DFT results

When O6SbSrV (space group Cm) is calculated with DFT (r2SCAN) (remark: doubtful: the cell and its end members may not have kept one structure), the mixing enthalpy with respect to C2/m SrV2O6 and C2/m SrSb2O6 is 29.45 meV per atom.